Calculated properties

## cinnabar (HgS) [P3221], Li on Hg's site
r²SCAN+rVV10, against HSE06's band edges results
donor ionisation energy (EC − ED): 1.62 eV
acceptor transition level relative to the valence band maximum: 0.59 eV
depth of the defect's deepest level from the nearer band edge: 0.59 eV
photon energy ħω_max at the maximum of the defect emission band: 1.47 eV
classical energy barrier to non-radiative capture at the defect: 1.31 eV

## 3C-SiC [F-43m], Mn_Si defect
r²SCAN, against HSE06's band edges results
donor ionisation energy (EC − ED): 0.68 eV
acceptor transition level relative to the valence band maximum: 2.01 eV
depth of the defect's deepest level from the nearer band edge: 0.68 eV
photon energy ħω_max at the maximum of the defect emission band: 1.24 eV
classical energy barrier to non-radiative capture at the defect: 1.25 eV

## Al2SiTe [I-42d], C_i defect
r²SCAN, against HSE06's band edges results
donor ionisation energy (EC − ED): 0.61 eV
acceptor transition level relative to the valence band maximum: 0.99 eV
depth of the defect's deepest level from the nearer band edge: 0.61 eV

## Cu3PSe4 [Pmn21], Br_i defect
r²SCAN, against HSE06's band edges results
donor ionisation energy (EC − ED): 0.50 eV
acceptor transition level relative to the valence band maximum: 1.06 eV
depth of the defect's deepest level from the nearer band edge: 0.50 eV

## pyrochlore Cd2Ta2O7, Be_i defect
a hydrogen-like model (on r²SCAN's band mass) results
remark: a hydrogen-like estimate
donor ionisation energy (EC − ED): 0.00 eV
depth of the defect's deepest level from the nearer band edge: 0.00 eV

## BaSn3O4 [P-62c], N_i defect
r²SCAN, against HSE06's band edges results
donor ionisation energy (EC − ED): 1.97 eV
acceptor transition level relative to the valence band maximum: 0.96 eV
depth of the defect's deepest level from the nearer band edge: 0.96 eV

## CaO, Ni_i defect
r²SCAN, against HSE06's band edges results
donor ionisation energy (EC − ED): 1.50 eV
depth of the defect's deepest level from the nearer band edge: 2.09 eV

## Te3SeO8 [P-1], Co on Se's site
r²SCAN+rVV10, against HSE06's band edges results
donor ionisation energy (EC − ED): 2.93 eV
acceptor transition level relative to the valence band maximum: 1.03 eV
depth of the defect's deepest level from the nearer band edge: 1.95 eV

## AgIn2AsS2 [I-4m2], interstitial Al
a hydrogen-like model (on r²SCAN+rVV10's band mass) results
remark: a hydrogen-like estimate
donor ionisation energy (EC − ED): 0.01 eV
depth of the defect's deepest level from the nearer band edge: 0.09 eV

## MgSnAsP [I212121], Bi on Sn's site
r²SCAN+rVV10, against HSE06's band edges results
donor ionisation energy (EC − ED): 0.91 eV
acceptor transition level relative to the valence band maximum: 1.33 eV
depth of the defect's deepest level from the nearer band edge: 0.81 eV

## In2AlN3 [Cmc21], Co on Al's site
r²SCAN, against HSE06's band edges results
donor ionisation energy (EC − ED): 0.92 eV
depth of the defect's deepest level from the nearer band edge: 0.92 eV

## BeZnSi2As4 [I-4], Sb on Si's site
r²SCAN, against HSE06's band edges results
donor ionisation energy (EC − ED): 0.55 eV
acceptor transition level relative to the valence band maximum: 1.63 eV
depth of the defect's deepest level from the nearer band edge: 0.55 eV

## olivine Mg2SiO4, Si_Mg defect
r²SCAN, against HSE06's band edges results
donor ionisation energy (EC − ED): 1.77 eV
depth of the defect's deepest level from the nearer band edge: 1.77 eV

## Si19Te8 [R3c], As_Te defect
r²SCAN, against HSE06's band edges results
donor ionisation energy (EC − ED): 1.02 eV
acceptor transition level relative to the valence band maximum: 0.39 eV
depth of the defect's deepest level from the nearer band edge: 0.39 eV

## MgZnSe2 [Pmn21], As_Se defect
r²SCAN+rVV10, against HSE06's band edges results
donor ionisation energy (EC − ED): 2.53 eV
acceptor transition level relative to the valence band maximum: 1.02 eV
depth of the defect's deepest level from the nearer band edge: 1.02 eV

## Ag2HgGeSe2S2 [C2], As_S defect
r²SCAN+rVV10, against HSE06's band edges results
donor ionisation energy (EC − ED): 0.66 eV
acceptor transition level relative to the valence band maximum: 0.77 eV
depth of the defect's deepest level from the nearer band edge: 0.43 eV
photon energy ħω_max at the maximum of the defect emission band: 0.53 eV
classical energy barrier to non-radiative capture at the defect: 0.28 eV

## Ba5Sc6O14 [Cmc21], Zn_i defect
r²SCAN, against HSE06's band edges results
donor ionisation energy (EC − ED): 1.53 eV
acceptor transition level relative to the valence band maximum: 4.57 eV
depth of the defect's deepest level from the nearer band edge: 1.53 eV

## Ga2Ti2O7 [P21/c], Ni_Ti defect
r²SCAN, against HSE06's band edges results
donor ionisation energy (EC − ED): 3.58 eV

## monoclinic fergusonite LuNbO4, Ni_i defect
r²SCAN, against HSE06's band edges results
donor ionisation energy (EC − ED): 1.14 eV
depth of the defect's deepest level from the nearer band edge: 2.21 eV

## BiInTe3 [P21/m], Co_i defect
r²SCAN+rVV10, against HSE06's band edges results
donor ionisation energy (EC − ED): 0.02 eV
depth of the defect's deepest level from the nearer band edge: 0.35 eV

## Cd2Ge2AsP3 [C2], interstitial Co
r²SCAN, against HSE06's band edges results
donor ionisation energy (EC − ED): 0.55 eV
acceptor transition level relative to the valence band maximum: 1.33 eV
depth of the defect's deepest level from the nearer band edge: 0.55 eV

## ε-VO(PO4) [Cc], Ge_V defect
r²SCAN, against HSE06's band edges results
donor ionisation energy (EC − ED): 2.46 eV
acceptor transition level relative to the valence band maximum: 2.04 eV
depth of the defect's deepest level from the nearer band edge: 1.26 eV

## YSc3O6 [P21/m], Mg_i defect
a hydrogen-like model (on r²SCAN's band mass) results
remark: a hydrogen-like estimate
donor ionisation energy (EC − ED): 0.04 eV
depth of the defect's deepest level from the nearer band edge: 0.14 eV

## ScGa3N4 [Cm], interstitial Ag
a hydrogen-like model (on r²SCAN's band mass) results
remark: a hydrogen-like estimate
donor ionisation energy (EC − ED): 0.02 eV